Calculated properties

r2SCAN predicts that TlCuZrTe3 (space group P2_1/m, monoclinic) has a static relative permittivity of 30.7. r2SCAN+rVV10 predicts that RbIO2F2 (space group Pca2_1, orthorhombic) has a static relative permittivity of 6.5. r2SCAN gives Li2CaSiO4 (space group Pmc2_1, orthorhombic) a static relative permittivity of 10.0. r2SCAN predicts that AgBiO2 (space group P2_1/m, monoclinic) has a static relative permittivity of 21.9. r2SCAN+rVV10 predicts that HgZn2S3 (space group P6_1, hexagonal) has a static relative permittivity of 11.1. r2SCAN gives PbZrS3 (space group Pnma, orthorhombic) a static relative permittivity of 77.9. r2SCAN+rVV10 predicts that Na2LiPO4 (space group I-4, tetragonal) has a static relative permittivity of 8.7. HSE06 predicts that ZnCN2 (space group R3m) has a static relative permittivity of 7.0. r2SCAN+rVV10 gives Bi2InS4Cl (space group C2/m, monoclinic) a static relative permittivity of 39.3. r2SCAN+rVV10 gives AgAsS2 (space group Cmc21) a static relative permittivity of 20.9. r2SCAN gives MgBe2F6 (space group P1, triclinic) a static relative permittivity of 3.9. r2SCAN+rVV10 predicts that MgSnF6 (space group R-3, rhombohedral) has a static relative permittivity of 5.0. r2SCAN predicts that Rb3Ta(O2)4 (space group I-42m) has a static relative permittivity of 8.0. HSE06 predicts that Cs2In2(Te4O10)(TeO3)2 (space group P-1, triclinic) has a static relative permittivity of 9.9. r2SCAN gives Sr2SiSeS3 (space group P2_1, monoclinic) a static relative permittivity of 10.9. r2SCAN+rVV10 gives CsCdScSe3 (space group Cmcm) a static relative permittivity of 18.1. r2SCAN+rVV10 predicts that NaBBr4 (space group I4_1/a, tetragonal) has a static relative permittivity of 6.6. r2SCAN predicts that K3Y2V3O12 (space group Ia-3d) has a static relative permittivity of 10.6. r2SCAN predicts that BeC7N2 (space group I-4m2, tetragonal) has a static relative permittivity of 6.1. r2SCAN+rVV10 gives TlPdPS4 (space group P42/mcm) a static relative permittivity of 10.6. r2SCAN gives Na2W2O7 (space group Cmce) a static relative permittivity of 8.6. Experimentally, it has a static permittivity of 8.1 (ceramic, microwave frequency). r2SCAN predicts that RbTlI3Br (space group I4mm, tetragonal) has a static relative permittivity of 15.1. r2SCAN+rVV10 gives LuB3O6 (space group Ibam, orthorhombic) a static relative permittivity of 8.1. r2SCAN gives RbAgBi2O4 (space group C2/m, monoclinic) a static relative permittivity of 33.6. r2SCAN gives La2O2(CN2) (space group Cmce, orthorhombic) a static relative permittivity of 17.3. r2SCAN+rVV10 gives Hg(IO3)2 (space group P2_1/c, monoclinic) a static relative permittivity of 17.3. r2SCAN predicts that LiNbMoO6 (space group R3) has a static relative permittivity of 28.9. r2SCAN predicts that CuSc3SiS7 (space group P63) has a static relative permittivity of 21.5. r2SCAN gives Ca3GaN3 (space group Imm2, orthorhombic) a static relative permittivity of 12.4. r2SCAN gives marcasite-type RuTe2 (space group Pnnm, orthorhombic) a static relative permittivity of 24.0. r2SCAN+rVV10 gives TeO2 (space group Pnma, orthorhombic) a static relative permittivity of 76.6. As measured, TeO2 (P41212) has a static permittivity of 23.4 (single crystal, 298 K). r2SCAN+rVV10 gives NaMgCl3 (space group R3c, rhombohedral) a static relative permittivity of 6.7.